Calculated properties

Calculations on AlTaO4 (aluminum tantalate) in C2/m with r²SCAN for the defects, against the other code's G0W0 band edges yield a p-type doping limit above G0W0's valence-band top of 2.46 eV and a n-type doping limit below G0W0's conduction-band bottom of 0.55 eV.
With r2SCAN, we obtain for Pb4Zr3TiO12 (PZT 75/25) in I4mm a volume of 14.2 Å³ per atom.
Calculations on Al2SiSe in I-42d (gap: own, wavelength: 589, thickness: 500) with r²SCAN with independent particles and r²SCANh's gap yield a spread of the onset of absorption between polarisations of 0.04 eV, an absorption coefficient at 589 nm of 0.01 per μm, a limiting solar efficiency of a film 500 nm thick of 8.4 % and an electronic permittivity by independent particles of 8.49.
Calculations on Ti6CN in P-31c with r2SCAN yield a volume of 14.1 Å³ per atom.
With r2SCAN, we obtain for Rh5Cu in P-3m1 a ratio of the second-greatest to the greatest of the three principal plasma energies of 1, a share of sunlight that a flat surface absorbs of 17 %, a plasmonic quality −ε1/ε2 at 1064 nm of 1.31, a reflectance at 1064 nm of 88 % and a contrast of the reflectance between polarisations at 1064 nm of 0 points.
With r2SCAN, we obtain for a (100)-oriented RbCuHfTe3 surface in P2_1/m a surface energy of 0.23 J/m².
With Boltzmann equation in r²SCAN, we obtain for Tl2Zr(BO3)2 in R-3m a mean width of the phonons, as a share of their frequency, in r2SCAN with dispersion forces at 300 K of 14.1 %.
Calculations on the (311) surface of Pa2Co6B in Fm-3m with r2SCAN yield a work function of 3.74 eV.